Calculations on AlCu7 (space group Fm-3m) with DFT-r2SCAN yield a magnetization M of 0.00 μB/atom.

Calculations on AlCuMg (space group Imma) with DFT-PBEsol yield a ρ of 4.10 g/cc and a DOS(E_F) of 0.22 per eV per atom.

With isotropic Eliashberg theory in PBEsol, we obtain for CdPdRa (space group P-62m) an isotropic Migdal–Eliashberg critical temperature of 0.0 K.

With G₀W₀@r2SCAN (with r2SCAN's spin-orbit coupling added), we obtain for Ga2SrAsH2 (space group Cm) a computed minimum direct band gap (G0W0+SOC) of 1.59 eV and a computed difference between the direct and fundamental band gaps (G0W0+SOC) of 0.00 eV.

With r2SCAN+rVV10, we obtain for Ni2TaTe3 (space group P21/m) an atomic volume of 21.1 Å3/atom.

Calculations on Ag2Th (space group P6/mmm) with DFT-PBEsol yield a ρ of 11.27 g/cc and a DOS(E_F) of 0.49 per eV per atom.

Calculations on Hg6PF9Te4 (space group R3) (spin polarization neglected) with DFT-r2SCAN yield an atomic volume of 29.6 Å3/atom.

With DFT-r2SCAN, we obtain for tetragonal InLiO2 a ρ of 5.86 g/cc, an E_compound − E_competing phases of -42 meV atom⁻¹ and a cohesive energy E_c of 4.36 eV/atom.

Calculations on B2 YZn (space group Pm-3m) with DFT-r2SCAN yield a ρ(300 K) of 38.6 μΩ·cm. As measured, it has a resistivity of 30 μΩ cm (β' (ordered beta-brass type), single crystal, 298 K, approximate value).

Calculations on BePd6Er2 (space group Fm-3m) with DFT-r2SCAN yield a ρ of 11.30 g/cc, an E_compound − E_competing phases of -67 meV atom⁻¹ and a DOS(E_F) of 0.27 per eV per atom.

Calculations on ScUB4 (space group P6/mmm) with PBEsol, harmonic yield a PBEsol highest phonon frequency ω_max of 845 cm⁻¹, a PBEsol minimum phonon frequency ω_min (negative if imaginary, otherwise set to 0) of 0 cm⁻¹ and a lowest non-acoustic phonon frequency at Γ using the PBEsol functional (negative values denote imaginary modes) of 195 cm⁻¹.

With DFT-r2SCAN, we obtain for TiMoC2 (space group R3m) a ΔE_f of -0.58 eV/atom.

Calculations on OsRuLu4 (space group P4/mmm) with anisotropic Eliashberg theory in PBEsol yield an anisotropic Eliashberg T_c of 0.0 K.

With DFT-r2SCAN, we obtain for BaAg2O4 (space group I41/a) a computed band gap of 1.31 eV.

Calculations on ThRu (space group Cmcm) with DFT-PBEsol yield a ratio of the resistivity along the least conductive direction to that along the most conductive of 3.50, an electrical resistivity due to phonon scattering at 300 K along the least resistive direction of 17.26 μΩ·cm, a resistivity of a square wire of width 8 nm at 300 K of 29.3 μΩ·cm, a Drude transport lifetime τ_tr at T = 300 K of 11.2 fs, a DFT-PBEsol intraband plasma frequency of 4.34 eV and a Ziman resistivity ρ_e-ph at T = 77 K of 4.71 μΩ·cm.

With r2SCAN+rVV10, from the Fermi surface, we obtain for Ti7C4O4 (space group P3m1) a ⟨ħω_p⟩ of 3.61 eV.

With phonons alone in r2SCAN, at 300 K, we obtain for BeRuSc2 (space group P4/mmm) an electronic mean free path ℓ at T = 300 K calculated with r²SCAN of 6.9 nm.

Calculations on SrCa2P2 (space group P-3m1) with DFT-r2SCAN yield a ρ of 2.66 g/cc, an E_compound − E_competing phases of -41 meV atom⁻¹ and a cohesive energy E_c of 3.90 eV/atom.

With DFT-HSE06, we obtain for HfSrBaGeO6 (space group F-43m) a magnetization M of 0.00 μB/atom.

Calculations on InNa5S2 (space group P4/nmm) with r2SCAN+rVV10 yield a minimum plasma energy over polarizations of 0.02 eV, a solar absorptivity of a planar surface of 50 %, a plasmonic figure of merit −ε′/ε″ at 633 nm of 0.00, a R at 633 nm of 56 %, a visible light transmittance of a film 10 nm thick of 86 % and a 633 nm reflectivity contrast between light polarizations of 52 points.

Calculations on TaN (space group P63/mmc) with PBEsol, harmonic yield a lowest non-acoustic phonon frequency at Γ using the PBEsol functional (negative values denote imaginary modes) of 122 cm⁻¹, a highest Γ-point phonon frequency without LO-TO splitting (PBEsol) of 674 cm⁻¹, a min ω_ph(q) over cell-doubling q (PBEsol, < 0 if imaginary) of 99 cm⁻¹, a PBEsol minimum phonon frequency ω_min (negative if imaginary, otherwise set to 0) of 0 cm⁻¹, a PBEsol highest phonon frequency ω_max of 674 cm⁻¹ and an average phonon frequency (PBEsol) of 369 cm⁻¹.

With DFT-r2SCAN, we obtain for IrNbB (space group Pnma) a ΔE_f of -0.64 eV/atom.

With r2SCAN+D4, we obtain for YGeTe4 (space group Cmcm) a ΔE_f of -0.69 eV/atom.

With r2SCAN+rVV10, we obtain for PdK3C2F (space group P4/mmm) a ρ of 2.78 g/cc, an E_compound − E_competing phases of 57 meV atom⁻¹ and a cohesive energy E_c of 4.17 eV/atom.